Computed values

hybrid DFT (HSE06) gives a Ge-vacancy complex (Ge<sub>C</sub>–V<sub>C</sub>) in C in Fd-3m (charge +1, spin 1/2, about C2h symmetry, nucleus: C with 4 C at 1.53 to 1.54 Å, 4.46 Å from the atom with the most spin, mean of 4 alike) a principal ¹³C hyperfine value (smallest in size) of 2.46 MHz, a principal ¹³C hyperfine value (middle in size) of 2.59 MHz, a principal ¹³C hyperfine value (largest in size) of 4.72 MHz and a core-polarization part of the isotropic ¹³C hyperfine coupling of -0.64 MHz.

DFT (r2SCAN) predicts that a Ge–Zn defect pair (Ge<sub>Ga</sub>–Zn<sub>Ga</sub>) in beta-Ga<sub>2</sub>O<sub>3</sub> (charge 0, on the Ga site with 4 O at 1.84 to 1.87 Å) (remark: such values missed their lab check) has an initial-state O 1s binding-energy shift from the perfect crystal (one atom 3.2 Å from the defect's centre) of 0.72 eV, an initial-state O 1s binding-energy shift from the perfect crystal (one atom 3.3 Å from the defect's centre) of -0.71 eV, an initial-state O 1s binding-energy shift from the perfect crystal (one atom 3.7 Å from the defect's centre) of 0.05 eV and an initial-state O 1s binding-energy shift from the perfect crystal (one atom 4.2 Å from the defect's centre) of -0.07 eV.

optB86b-vdW on r²SCAN geometries gives substitutional Al on the Zr site in ZrSi<sub>2</sub> in Cmcm (remark: not checked against measurements) a solution energy (against bulk Al and bulk Zr) of 3.83 eV.

rev-vdW-DF2 predicts that an ordered monolayer of the thiol C8H18S (R-SH → RS* + ½ H2, R = octyl) on bare NiAl(110) (4.33 molecules per nm², 1 per cell) (remark: this kind of calculation missed its lab check) has a monolayer thickness (from the uncoated surface's top atom to the molecules', not counting H) of 9.1 Å.

DFT (r2SCAN) predicts that an ordered alloy with P substituting for 1 of 16 Ge atoms in Ge in Fd-3m (neutral Ge15P cell of symmetry R3m, in tension along [111], other stresses relaxed) has a strain energy (at 15% tensile strain) of 145.6 meV/atom, a strain energy (at 17.5% tensile strain) of 187.7 meV/atom and a strain energy (at 20% tensile strain) of 229.8 meV/atom.

r²SCAN ΔSCF on r²SCAN+rVV10 geometries gives an O atom (bonded to H and C) of intact adsorbed acetic acid on bare Pt(111) (coverage 0.94 per nm²) a core-level O 1s binding energy (from the Fermi level, calibrated to one measured line) of 533.01 eV.

LAK on r²SCAN geometries gives an In atom (neighbours O at 2.08, 2.16, 2.20 and 2.44 Å; nearest metal Ga at 3.06 Å; 2.11 Å from the defect) with the most spin in its sphere at an O vacancy holding one H (charge 0; as H on metal; the missing O was bonded to 1 In and 2 Ga; nearest metals Ga at 1.7 Å, In at 2.1 Å, Ga at 2.4 Å, In at 3.0 Å and Ga at 3.6 Å) in amorphous In-Ga mixed oxide with a molar In-to-Ga ratio of 1:2 (remark: not checked against measurements; a learned potential made the glass; it may ionize in a larger cell; the isotropic part lacks core polarization; this form is never the stable one in HSE06) an isotropic ¹¹⁵In hyperfine coupling of 6088 MHz, a principal ¹¹⁵In hyperfine value (smallest in size) of 6004 MHz, a principal ¹¹⁵In hyperfine value (middle in size) of 6011 MHz and a principal ¹¹⁵In hyperfine value (largest in size) of 6251 MHz.

r²SCAN+rVV10//rev-vdW-DF2 predicts that the reaction Mo(C6H6)2* → Mo(cyclo[CCHCHCHCHCH])(C6H6)* + H* on Mo(321) precovered with 10.8 NH per nm² (1.67 nm² cell) (remark: the same calculation in rev-vdW-DF2 missed its lab check on clean surfaces' barriers; an adsorbed state may be short-lived; it may split as it lands) has an activation barrier from the adsorbed reactant of 0.65 eV.

hybrid DFT (HSE06) predicts that Pca2₁ HfO<sub>2</sub> with Sr on 3.12% and Ta on 6.25% of the cation sites (stress-free, one quasi-random Hf29Ta2SrO64 cell, single domain, axis 1 the long one and 3 along the polarization as counted from fluorite) (remark: not checked against measurements) has a piezoelectric constant e33 of -1.31 C/m², a piezoelectric constant e31 of -2.07 C/m², a piezoelectric constant e32 of -1.43 C/m², a piezoelectric constant e15 of -0.30 C/m² and a piezoelectric constant e24 of 0.59 C/m².

DFT (r2SCAN) predicts that a Ga atom (neighbours O at 1.81, 1.84 and 1.87 Å; H at 1.57 Å; nearest metal Ga at 2.94 Å; 1.57 Å from the defect) at interstitial H (charge -1; as H on metal; nearest metals Ga at 1.6 Å, Ga at 2.3 Å, Ga at 2.4 Å, Ga at 2.9 Å and In at 3.2 Å) in amorphous In-Ga mixed oxide with a molar In-to-Ga ratio of 1:5 (remark: not checked against measurements; a learned potential made the glass; usually not the lowest form at this charge; without the cell's charged background, about 0.2 eV higher per unit of positive charge; with the core hole its sign may differ) has an initial-state Ga 1s binding-energy shift (relative to its element's mean in the defect-free film) of -0.21 eV and an initial-state Ga 1s binding-energy shift (relative to the same atom without the defect) of 0.27 eV.

r²SCAN ΔSCF on r²SCAN+rVV10 geometries gives a C atom (bonded to 3 H and N; one of 8 alike) of intact adsorbed Hf(NMe2)4 on NH<sub>2</sub>- and NH-covered beta-phase Si<sub>3</sub>N<sub>4</sub>(10-10) (4.5 and 4.5 per nm², respectively) (coverage 0.76 per nm²) (remark: its lab check passed, but had no case like this) a core-level C 1s binding energy (from the vacuum level of the adsorbate-free surface, calibrated to one measured line) of 288.98 eV.

rev-vdW-DF2//r²SCAN+rVV10 gives the reaction H2O(g) → O(surface) + H2(g) on clean ZrN(100) surface after uptake of 9.5 O atoms/nm² (0.84 nm² cell) (remark: not checked against measurements; a rebuilt layer, which a real surface needn't reach; the slab may be too thin) a mean reaction energy (from zero up to this coverage) of -1.43 eV.

r²SCAN+rVV10 predicts that the reaction GaMe3 → GaMe2* + Me* (dissociative adsorption) on Co(0001) surface, no adsorbates or surface termination groups (0.84 nm² cell) (remark: this method missed its lab check on barriers; no saddle was found; the barrier from the intact adsorbed state is unknown) has an activation barrier (from the start of the path) of 0.00 eV.

rev-vdW-DF2 predicts that Ir(CH<sub>2</sub>CH)(C<sub>2</sub>H<sub>4</sub>) on Ir(100) has a shortest bond from adsorbate Ir to surface Ir of 2.51 Å, a shortest bond from adsorbate C to surface Ir of 2.07 Å, a longest Ir-C bond length within the adsorbate of 2.14 Å and a longest C-C bond length within the adsorbate of 1.48 Å.

DFT (r2SCAN) predicts that Pt on B's site in TiB2 in P6/mmm (remark: not checked against measurements; may not be converged with the cell's size) has a solution energy (against bulk Pt and bulk B) of 5.49 eV.

PBEsol on HSE06 geometries predicts that La on Hf's site in HfO2 in Pca21 (charge +1, spin 1, about C1 symmetry, nucleus: Hf with 7 O at 2.03 to 2.26 Å, 8.28 Å from the atom with the most spin) (remark: a lower, rearranged state exists; the defect's images may have set the spin's place; the electron may be partly the host's own; the isotropic part lacks core polarization) has an isotropic ¹⁷⁷Hf hyperfine coupling a of 2.98 MHz and an axial ¹⁷⁷Hf hyperfine coupling b (A∥ = a + 2b) of 2.66 MHz.

r²SCAN+rVV10 predicts that the reaction O-H* + TiCp(NMe2)3 → O-Ti(C5H5)(NMe2)2* + HNMe2 (first ligand exchange) on hydroxylated α-phase Al<sub>2</sub>O<sub>3</sub>(0001) at 15.3 bridging OH per nm² (1.37 nm² cell) (remark: not checked against measurements; other bonds change too) has a reaction energy (from the separated reactants to the separated products) of -0.17 eV.

DFT-PBEsol gives Ni diffusion along the coincidence interface between Cu (111) and the (0001) face of β-Si<sub>3</sub>N<sub>4</sub> (matched at 9:1 surface cells, rotated by 0°, Si3N4 strained by -0.3% and -0.3%) (remark: the same calculation in r2SCAN missed its lab check; an idealized interface) an energy of the substitutional Ni above the most stable state of Ni there of 0.00 eV, an energy of the pair of substitutional Ni and a vacancy on Cu sites above the most stable state of Ni there of 0.90 eV and an energy of the Ni interstitial or interstitialcy above the most stable state of Ni there of 0.48 eV.

ωB97M-V/SMD//B3LYP-D4 with no outer waters gives aqueous [As(H2PO4)2(OH)] (trigonal pyramidal, singlet, ligand bound by 2 phosphoryl O, protonated at phosphoryl O ×4; ligand, in any protonation state: phosphate) an intrinsic atomic orbital charge on As of 1.48 e, a mean intrinsic atomic orbital charge per H2PO4 ligand of -0.53 e, an intrinsic atomic orbital charge on the hydroxide ligand of -0.42 e and an intrinsic atomic orbital charge on the most positive H of 0.453 e.

ωB97M-V/C-PCM//B3LYP-D4 gives HF-assisted water attack on SiH<sub>2</sub>(SiH<sub>3</sub>)–Br (molecular model of halogen-etched silicon) with Si–Br bond rupture in aqueous solution (3 further explicit waters, etchant at 1 mol/L, associative path) (remark: this method missed its lab check; another of the molecules may react from a side branch more easily; rough, as its top isn't a saddle) a Gibbs energy barrier at 25 °C (largest rise from the reactants or any minimum reached first) of 35.9 kJ/mol and a log10 of the Eyring rate per bond in s⁻¹ (25 °C, 1 mol/L of etchant) of 6.5.

RPBE ΔSCF on r²SCAN+rVV10 geometries predicts that a C atom (in a molecule with no bond to the surface; bonded to 2 H, C and Si) of intact adsorbed Si(nPr)Cl3 on adsorbate-free Cu (111) facet (coverage 1.14 per nm²) (remark: its lab check passed, but had no case like this; at best metastable, as a reacted form is lower) has a core-level C 1s binding energy (from the Fermi level, calibrated to one measured line) of 284.62 eV.

harmonic transition-state theory on optB88-vdW//rev-vdW-DF2 predicts that the reaction SiIOH* → SiOH* + I* on Mo/Si-terminated tetragonal MoSi2(110) (remark: the same calculation in rev-vdW-DF2 missed its lab check on barriers; the saddle has no imaginary mode on a rigid slab) has a log10 of the forward rate constant in s⁻¹ (200 °C) of 12.4, a log10 of the forward rate constant in s⁻¹ (300 °C) of 12.4, a log10 of the forward rate constant in s⁻¹ (400 °C) of 12.4 and a log10 of the backward rate constant in s⁻¹ (300 °C, per site at unit coverages) of 10.7.

RPBE predicts that C bulk diffusion in Ta (bcc) (remark: the same calculation in r2SCAN missed its lab check) has an activation energy including any defect formation of 1.52 eV.

rev-vdW-DF2 gives the dissociation step *RhCl(PF3)2 → *RhCl(PF3) + *PF3 on Cl/Rh(211) with 5.6 Cl atoms per nm² already on the surface (slab cell with a surface area of 1.78 nm²) (remark: this method missed its lab check on clean surfaces' barriers; a bond is so stretched that an adsorbate may be little more than its pieces; an adsorbed state may be short-lived; it may split as it lands) an activation barrier from the adsorbed reactant of 0.05 eV.

PBEsol on HSE06 geometries predicts that a Ge–O defect pair (Ge<sub>Y</sub>–O<sub>i</sub>) in cubic Y<sub>2</sub>O<sub>3</sub> in Ia-3 (charge +2, spin 1/2, on the Y site with 6 O at a mean 2.28 Å, about C1 symmetry, nucleus: Y with 7 O at 2.23 to 2.54 Å, 2.26 Å from the atom with the most spin) has a net spin on the atom (in its Voronoi cell) of -0.009 electrons.

DFT (r2SCAN) gives a P–O defect pair (P<sub>Si</sub>–O<sub>i</sub>) in low quartz (SiO<sub>2</sub>) (net spin 1 μB at charge 0 and 0 μB at charge -1, in a metastable form at charge 0) (remark: such values missed their lab check) a relaxation energy (charge -1, from the geometry of charge 0) of 2.22 eV.

RPBE//rev-vdW-DF2 predicts that the reaction MeCpH* → (MeCp)* + H* on Al-terminated D023-ZrAl3(110) (MeCpH: 1-methylcyclopentadiene) has an activation barrier from the adsorbed reactant of 0.92 eV and an energy of the transition state relative to the gas-phase reactant of 0.74 eV.

hybrid DFT (HSE06) gives a N–N defect pair (N<sub>O</sub>–N<sub>O</sub>) in Si<sub>2</sub>N<sub>2</sub>O in Cmc2<sub>1</sub> (charge -1, spin 1/2, about Cs symmetry, nucleus: Si with 4 N at 1.70 to 1.73 Å, 1.7 Å from the atom with the most spin, mean of 2 alike) (remark: this charge is never the stable one) a net spin on the atom (in its Voronoi cell) of 0.002 electrons, a net s spin on the atom (in its PAW sphere) of -0.004 electrons, a net p spin on the atom (in its PAW sphere) of -0.009 electrons and a net d spin on the atom (in its PAW sphere) of 0.007 electrons.

LAK on r²SCAN geometries gives a Ga atom (bonded to 4 O; 3.52 Å from the defect) at interstitial H (charge -1; as a hydroxyl; nearest metals Zn at 2.3 Å, Zn at 2.5 Å, Zn at 2.8 Å, Zn at 3.0 Å and Zn at 3.4 Å) in amorphous Ga-Zn mixed oxide with a molar Ga-to-Zn ratio of 1:5 (remark: such values missed their lab check; a learned potential made the glass; metals trap two of the electrons, and in HSE06 such forms are almost never as stable as charge +1; includes a lasting rearrangement of the glass) a quadrupole coupling C_Q of ⁷¹Ga of 14.2 MHz.

PBEsol on HSE06 geometries gives Si on In's site next to interstitial H in zinc-blende InP in F-43m (charge +1, spin 1/2, about C3v symmetry, nucleus: P with 1 Si at 2.27 Å and 3 In at 2.60 to 2.64 Å, 4.43 Å from the atom with the most spin, mean of 3 alike) (remark: this charge is never the stable one; the isotropic part lacks core polarization; in a test radical the isotropic part was over 25% off the all-electron value) an isotropic ³¹P hyperfine coupling a of 28.1 MHz and an axial ³¹P hyperfine coupling b (A∥ = a + 2b) of 11.0 MHz.

DFT (r2SCAN) gives substitutional Be on the B site in zincblende BN (charge -1) (remark: such values missed their lab check) an initial-state N 1s binding-energy shift from the perfect crystal (mean over 3 atoms 1.6 Å from the defect's centre) of -1.80 eV and an initial-state N 1s binding-energy shift from the perfect crystal (one atom 1.7 Å from the defect's centre) of -1.80 eV.

r²SCAN ΔSCF on r²SCAN+rVV10 geometries gives a surface Pd atom (bonded to H and 9 Pd, and to Ge of the adsorbate; 0.1 Å above the adsorbate-free surface's top heavy atom; one of 3 alike) beside reacted GeH4 (split into GeH (on Pd) and 3 × H (on Pd)) on bare Pd(111) (coverage 0.95 per nm²) (remark: its lab check passed, but had no case like this; other products may be lower) a core-level Pd 3d5/2 binding energy (from the Fermi level, calibrated to one measured line) of 335.96 eV, a core-level Pd 3d5/2 binding-energy shift (relative to the substrate's own line) of 0.87 eV, an initial-state part of the Pd 3d5/2 shift (relative to the substrate's own line) of 0.37 eV and a final-state (screening) part of the Pd 3d5/2 shift (relative to the substrate's own line) of 0.50 eV.